First-principles data

With r2SCAN+rVV10, we obtain for potassium tetrachloroferrate(III) (KFeCl4) (P2_1/c) (remark: doubtful: it includes the strain energy of another functional's geometry) a ΔEf of -1.58 eV per atom.
With HSE06+D3(BJ), we obtain for a Sc-for-Ti substitution in titanium trisulfide (TiS3) (P2_1/m) (1 in 8) (remark: doubtful: it includes the strain energy of another functional's geometry) an energy of substitution of 0.17 eV.
Calculations on NaErCl4 (P2/c) with PBEsol yield a largest on-site spin moment of 2.837 μB.
Calculations on a neutral Hf-on-Sc antisite in CuHfSc (I4mm) (27-atom cell, from the pure elements) with HSE06 (remark: doubtful: it includes the strain energy of another functional's geometry) yield a defect formation energy of -0.19 eV.
Calculations on TlHoS2 (R-3m) with HSE06 (remark: not the ground state; doubtful) yield a calculated E_gap of 1.93 eV.
With rev-vdW-DF2, we obtain for a Cd-for-In substitution in InPd3Hf2 (P-3m1) (1 in 6) a DOS near EF (about ±0.4 eV) of 0.620 states/eV per atom.
Calculations on the Cu4Ag(001) surface (C2/m) (12.4 Å film) with MS1 yield a workfunction of 4.21 eV.
Calculations on Zn4La2MgSi3 (C222) with PBEsol (remark: doubtful: the k-mesh, or the interpolation on it, may be too coarse) yield a unit-cell parameter a of 5.922 Å and a cell length b of 5.930 Å.
Calculations on Ga4Mn3YO12 (Im-3) with PBEsol (remark: not the ground state) yield an effective mass of electrons of 1.46 m₀.
With r2SCAN+SOC, we obtain for a neutral Hf-on-Ga antisite in Al3GaHf2 (R-3m) (24-atom cell) a DOS near EF (about ±0.4 eV) of 0.424 states/eV per atom.
With SevenNet-l3i5 (machine-learned potential), we obtain for CuScSrTe3 (Cmcm) (remark: without LO-TO splitting) an ω_max(Γ) of 201 cm⁻¹.
Calculations on a neutral Bi vacancy defect (site 2 of 2) in SnGeBi2Te5 (R3m) (36-atom cell) with HSE06 yield a calculated largest energy gap near the Fermi level of 0.561 eV and a calculated HOMO-LUMO gap of 0.000 eV.
With PBEsol, we obtain for the (10-11) facet of platinum (Pt) (P6_3/mmc) (8.6 Å film) a DOS near EF (about ±0.4 eV) of 1.373 states/eV per atom.
Calculations on an In-for-Si substitution in Au2YSi2 (I4/mmm) (1 in 10) with PBEsol yield an energy of substitution of 0.70 eV.
Calculations on AgRbC2 (P4/mmm) with r2SCAN+rVV10 yield a volume of 26.0 Å³/atom.
With TM, we obtain for a neutral Cs-on-K antisite in Cd2KCsP2 (P-3m1) (24-atom cell, from the pure elements) (remark: doubtful: it includes the strain energy of another functional's geometry) a defect formation energy of 0.18 eV.